Simulation summary

C on O's site next to Ti on Hf's site in HfZrO4 (Pc) (polar orthorhombic phase, Hf and Zr in alternate (001) planes, charge -2, on the O site with 2 Hf at 2.12 to 2.24 Å and 2 Zr at 2.15 to 2.26 Å, atom: Zr with 6 O at 2.09 to 2.27 Å and 1 C at 2.16 Å, 2.2 Å from the defect) was studied in HSE06 ΔSCF on r²SCAN geometries (remark: such values missed their lab check, which had only other elements), where its Zr 3d binding energy shift with respect to the pristine bulk equals -1.43 eV.

Within r²SCAN+rVV10, a freestanding (001)-oriented antipolar Pbca ZrO2 thin film with a thickness of 6 cation layers (orientation indexed to a 10.1 × 5.3 × 5.1 Å cell, clean slab, 1 substitutional Al at Zr sites with 1 interstitial H in each 53 Å² lateral cell, dopants one cation layer below the surface) (remark: not checked against measurements; includes a lasting rearrangement of the host) is found to have a layer-resolved mean bond-vector change on doping, cation layer 1 from the dopant side of 0.74 Å, a layer-resolved mean bond-vector change on doping, cation layer 2 from the dopant side of 0.47 Å, a layer-resolved mean bond-vector change on doping, cation layer 3 from the dopant side of 0.07 Å, a layer-resolved mean bond-vector change on doping, cation layer 4 from the dopant side of 0.02 Å, a layer-resolved mean bond-vector change on doping, cation layer 5 from the dopant side of 0.01 Å and a layer-resolved mean bond-vector change on doping, cation layer 6 from the dopant side of 0.01 Å.

A C atom (in C7H9Ru; bonded to 3 C and Ru) of the adsorbed product of the step Ru(EtCp)2 → Ru(EtCp)* + EtCp* on Ir(111), with a quarter layer of O in fcc hollows (2×2) (coverage 0.98 per nm²) was studied in RPBE ΔSCF on r²SCAN+rVV10 geometries (remark: its lab check passed, but had no case like this; the product may have lower forms), where its BE(C 1s) relative to the Fermi edge with single-line experimental calibration equals 284.67 eV.

An O atom (bonded to 2 Si at 1.63 to 1.64 Å with an angle of 132°; 2.5 Å from the defect's centre; 2.8 Å into the amorphous SiO2 from the interface) at an O vacancy (charge 0; 2.7 Å into the amorphous SiO2 from the interface) in a stack of SiO2 on Si0.5Ge0.5(001) pseudomorphic to Si was studied in PBEsol ΔSCF on HSE06 geometries (remark: atoms' shifts narrowly missed their lab check; one small model of the interface; the alloy is an ordered stand-in), where its defect-induced shift in the O 1s binding energy of the same atom equals -0.31 eV, its O 1s initial-state shift referenced to the same atom without the defect equals -0.05 eV and its final-state contribution to the O 1s core-level shift relative to the same atom without the defect equals -0.26 eV.

a single Al atom adsorbed on Cu(110) at a biaxial strain of −3% was studied in transition-state theory on r²SCAN+rVV10 (remark: not checked against measurements; the adatom is metastable, as it's lower once it enters or rearranges the surface), where its single-path hopping rate in the second most favourable direction at 25 °C equals 8.7e-09 s⁻¹, its single-path hopping rate in the second most favourable direction at 100 °C equals 0.00014 s⁻¹, its single-path hopping rate in the second most favourable direction at 250 °C equals 8.6 s⁻¹ and its single-path hopping rate in the second most favourable direction at 400 °C equals 3900 s⁻¹.

Within r2SCAN, a silver atom occupying an aluminum lattice site in Ga3AlP4 (P-43m) (alloy with ordered site occupancies) (remark: this charge state isn't settled) is found to have a Bader charge of the Ag atom in charge state 0 of 0.18 e.

Vacancy-assisted tungsten migration in OsAl (Pm-3m) (substitutional on the Al site, paired with V_Al) was studied in r2SCAN (remark: not checked against measurements; in the lowest pair an atom of Os has filled the Al vacancy and left its own site empty), where its solute–vacancy binding energy (positive = attractive) equals -0.02 eV.

an Ag atom dissolved interstitially in amorphous HfSiO4 (total cell charge +2, mean over cells of the lowest-energy site) was studied in r2SCAN (remark: a learned potential made the glass), where its QB(Ag) equals 1.07 e and its net magnetic moment (spin) equals 1 μ_B.

Within r2SCAN, the carbon–magnesium complex (C(i)–Mg(Si)) in 4H-silicon carbide (P63mc) (Si k-site, spin moment 0 μB at q = +2, 1 μB at q = +1, not the ground-state structure at q = +2 but a metastable one) (remark: it has rearranged away from the named sites; the same atoms are lower as another defect; such values missed their lab check) is found to have a full width at half maximum of the emission band at 0 K for electron capture at charge +2 of 0.41 eV.

Within r²SCAN+rVV10, TaCl5 adsorbed on fluorinated bixbyite Y2O3(111), with 3.1 bridging F per nm² (coverage 0.52 per nm², intact) is found to have a Bader net charge on the adsorbed molecule or its fragments of -0.36 e and an adsorption-induced change in vacuum level, ΔE_vac of 0.91 eV.

Within HSE06, H interstitial close to the Ge(110)/GeO2 interface (4.8 Å into the amorphous GeO2 from interface 2, bonded to 1 O at charge +1, bonded to 1 O at charge -1, Fermi level at the VBM of Ge, against H2 molecules) (remark: one site in one model; the H stays a proton, with its electrons on the stack's own atoms; its depth differs with its charge; not checked against measurements) is found to have a formation energy, charge state -1 of 1.69 eV.

Within r2SCAN, V_Ga at the Ga core of the full 60° dislocation in gallium(III) arsenide (F-43m) (Burgers vector 1/2⟨110⟩, line along ⟨110⟩, glide plane (111), core structure: glide set, with a 5/7 ring and a single period, one defect per 16.0 Å of line) (remark: not checked against measurements) is found to have a Fermi level above the bulk VBM at which the defect in the bulk changes between charge states +1 and -1 of 0.19 eV, a Fermi level above the bulk VBM at which the defect in the bulk changes between charge states -1 and -2 of 0.30 eV and a Fermi level above the bulk VBM at which the defect in the bulk changes between charge states -2 and -3 of 0.53 eV.

Ge migration by the vacancy mechanism in Ti2AlC (P63/mmc) (on Al's site, paired with a vacancy of Al) was studied in optB86b-vdW on r²SCAN geometries (remark: not checked against measurements; activation energies built on it missed their lab check), where its Em in the (001) plane equals 0.85 eV and its highest saddle-point energy for solute jumps, relative to the most stable solute–vacancy pair equals 0.68 eV.

A Ga atom (bonded to 5 O; 2.40 Å from the defect) at interstitial H (charge -1; as a hydroxyl; nearest metals Ga at 2.4 Å, Ga at 2.4 Å, Ga at 2.5 Å, In at 2.6 Å and Ga at 3.1 Å) in In-Ga-O in the amorphous phase (In:Ga at. ratio 1:2) was studied in r2SCAN (remark: such values missed their lab check; a learned potential made the glass; metals trap two of the electrons, and in HSE06 such forms are almost never as stable as charge +1; includes a lasting rearrangement of the glass; the sign means little, as η is near 1), where its C_Q(⁷¹Ga) equals -17.0 MHz and its ηQ equals 0.98.

Within r2SCAN, substitutional rhodium in germanium (lowest-energy configuration for each charge state) is found to have a V_rel (q = 0) of -3.5 Å3, a min. slope of formation energy vs. (001) biaxial tensile strain across orientational variants of the defect, charge 0 of -13 meV/%, an upper bound over defect orientations of the formation energy change per unit tensile biaxial strain in the (001) plane, defect charge 0 of 37 meV/%, a lowest slope of formation energy vs. tensile strain among defect orientations, uniaxial stress along [110], charge 0 of -48 meV/% and a maximum ∂E_form/∂ε over orientations, uniaxial tension along [110] with lateral relaxation, charge state 0 of 35 meV/%.

Within HISS, V_O + N near the interface of a-HfO2 on a-SiO2 (model 2) (within non-crystalline HfO2, 0.3 Å from interface no. 1) (remark: one site in one model; the same calculation in HSE06 missed its lab check) is found to have an ε(+1/0) − E_VBM, a-HfO2 of 2.77 eV and an ε(0/-1) − E_VBM, a-HfO2 of 3.20 eV.

Within r²SCAN+rVV10, the reaction AsH2C(CH3)3(g) + CH3* → AsHC(CH3)3* + CH4(g) (exchange with a surface group; the molecule's H atom bonds to the surface group's C atom, and the rest of the molecule stays on the surface) at a surface Al atom on otherwise clean AlAs(110) surface (H bonded to a neighbouring As, A = 1.36 nm² per cell) (remark: not checked against measurements) is found to have an Ea from the adsorbed state of 1.11 eV, an apparent activation energy (TS relative to the separated reactants) of -0.18 eV and a ΔE‡_rev (adsorbed products) of 0.79 eV.

Within r²SCAN-D4/SMD//B3LYP-D4, the aqueous cleavage of the Si-O bond of Si(OH)3-OH by water (helped by acetic acid) (3 further explicit waters, etchant at 1 mol/L, associative path) (remark: this method missed its lab check) is found to have a complexation free energy at 25 °C (reactant complex minus separated reactants) of 7.1 kJ/mol, a free energy of activation from the separated reactants to the first transition state at 25 °C (Si–O bond formation with 2 hydrogen transfers) of 58.2 kJ/mol, a G_rel of the intermediate (adduct, 25 °C, separated reactants as reference) of 46.9 kJ/mol, a Gibbs energy of the Si–O cleavage transition state (TS2) at 25 °C measured from the reactants at infinite separation of 50.8 kJ/mol and a ΔG of the product complex vs. separated reactants (25 °C) of 9.2 kJ/mol.

The recoil ejection of H from the surface of NH2,H-passivated AlN(10-10) (1 NH2 per outermost Al, 1 H per outermost N) (PKA: outermost H with 1 H–N bond to the surface, direction: outward normal, cell: 0.93 nm², temperature: 0 K) was studied in r²SCAN molecular dynamics (remark: not checked against measurements), where its critical recoil energy equals 5.37 eV and its ratio of the recoil energy threshold to the removal energy with atoms held fixed equals 1.08.

the reaction Ru(tmm)(CO)3* + O* → Ru(CH2C(CH)CH2)(CO)3* + OH* on Ru(10-15) precovered with 8.9 O per nm² (1.69 nm² cell, tmm: trimethylenemethane) was studied in rev-vdW-DF2 (remark: this method missed its lab check on clean surfaces' barriers; the layer rearranges into a higher form than its reference, and a lower one may exist; an adsorbed state may be short-lived; the layer rearranges into a lower form than its reference; the layer has a lower arrangement that the search missed; the barrier may be far too high, as the path may not begin at the reactant's lowest pose; the search may have missed a lower arrangement of the layer), where its activation energy Ea (reference: reactants adsorbed separately) equals 1.73 eV.

AlCl adsorbed on the Al/Cu-terminated (101) surface of θ-CuAl2 was studied in detailed balance with unit sticking on RPBE//rev-vdW-DF2 (remark: the same calculation in rev-vdW-DF2 missed its lab check on binding energies), where its log10 of the desorption rate constant in s⁻¹ at 200 °C equals -1.7, its log10 of the desorption rate constant in s⁻¹ at 300 °C equals 1.3 and its log10 of the desorption rate constant in s⁻¹ at 400 °C equals 3.3.

CuPd (Pm-3m) (tensile axis ∥ [111], all other σij = 0) was studied in r2SCAN, where its Young's modulus E in the linear elastic regime equals 240 GPa.

The scandium–niobium complex (Sc(Zr)–Nb(Zr)) in monoclinic zirconium dioxide (lowest-energy configuration for each charge state) was studied in HSE06 (remark: the pair may not be bound; the supercell may bias an open shell's anisotropy; not checked against measurements), where its formation energy relative to the unstrained crystal at -1.5% hydrostatic volume strain, charge -2, Fermi energy at the valence band edge equals 42 meV, its formation energy relative to the unstrained crystal at +1.5% hydrostatic volume strain, charge -2, Fermi energy at the valence band edge equals -5 meV, its change in defect formation energy at -2% biaxial strain in the (001) plane for charge state -2, with the Fermi level at the VBM equals 238 meV, its change in defect formation energy at +2% biaxial strain in the (001) plane for charge state -2, with the Fermi level at the VBM equals -157 meV, its strain-induced shift in formation energy for charge state q = -2 with EF at the valence band maximum, uniaxial stress along [100], ε = -1% equals 84 meV and its strain-induced shift in formation energy for charge state q = -2 with EF at the valence band maximum, uniaxial stress along [100], ε = +1% equals -80 meV.

Within HSE06 on r²SCAN+rVV10 geometries, Zn/Zr co-doped zinc-blende Al0.75Sc0.25N (4.17% Zn and 4.17% Zr, as fractions of cation sites) (zero pressure, one Al32Sc12Zr2Zn2N48 SQS) (remark: not checked against measurements) is found to have a total energy relative to the wurtzite structure of 113.1 meV per formula unit.